formula & space group & functional & result \\
\hline
Ta3Mo2Pd & P4/mmm & DFT (r2SCAN) & computed band gap in the presence of spin-orbit coupling 0.00 eV \\
Pb(PF$_6$)F & P-1 & r2SCAN shifted to the HSE06 gap + spin-orbit coupling & long-wavelength refractive index 1.60; ion-clamped dielectric constant 2.57; optical constant n at 589 nm 1.62; long-wavelength birefringence 0.042; refractive-index anisotropy at 589 nm 0.045; Abbe number V$_d$ 54 \\